Formula; Space group; System; Method; Result; experiment
TlPb3Se3F; P3m1, No. 156; element: Pb; r²SCAN, initial state alone; "average Pb 4f7/2 binding energy in the initial-state approximation 136.72 eV; initial-state ΔEB of Pb 4f7/2 (max − min over sites) 0.07 eV"; -
Ba2CeZrO6 (barium cerium zirconium oxide); C2/m, No. 12; -; r2SCAN; volume 16 Å³/atom; -
Mg2SiO4; Cmc21, No. 36; -; a calculation of effective masses (r²SCAN on HSE06's structure, without spin-orbit coupling); "hole effective mass in the lightest direction 0.78 m_0; hole effective mass in the heaviest direction 28.59 m_0; splitting between the top two valence bands at the VBM 0.12 eV; minimum interband spacing to the next-higher band over near-edge electron states 1.64 eV; minimum energy spacing between the highest and second-highest valence bands near the band edge 0.00 eV"; -
NiH (nickel hydride); P63/mmc, No. 194; -; PBEsol; "PBEsol orientation-averaged coefficient of linear thermal expansion α at 300 K in the full quasiharmonic approximation 19.9 10⁻⁶/K; proportion of the expansion from γ > 0 modes offset by γ < 0 modes at 300 K in PBEsol 0.0 %"; -
KAlSi2O6; P21, No. 4; -; r²SCAN, of the electrons alone, at long wavelengths; "RI 1.501; Δn 0.012"; KAlSi2O6 (leucite, I41/a): refractive index 1.509 (at 589 nm, natural crystal, slightly sodic), size of the birefringence 0.001 (single crystal, at 589 nm)
AgCu2PSe3S; Pmn21, No. 31; -; r2SCAN; formation energy -0.2 eV atom⁻¹; -
intermetallic Zr2Rh; P6222, No. 180; -; PBEsol; net spin moment 0.0 μB per atom; -
YSeI; Pmmn, No. 59; -; PBE; formation energy -1.7 eV atom⁻¹; -
Na3BiO4 (sodium bismuth oxide); P2/c, No. 13; -; the Wannier-Mott model (on r²SCAN's masses and permittivity); "exciton Bohr radius (Wannier-Mott model) 5.2 angstrom; exciton binding energy in the hydrogenic Wannier model 0.380 eV"; -
TaMoN (tantalum molybdenum nitride); P4/nmm, No. 129; -; optB86b-vdW; net spin moment 0.0 μB per atom; -
ThNiSi (thorium nickel silicide); P63/mmc, No. 194; -; r2SCAN; formation energy -0.8 eV atom⁻¹; -
Ho2Cu2GaSi (holmium copper gallium silicide); P3m1, No. 156; -; r2SCAN; formation energy -0.6 eV atom⁻¹; -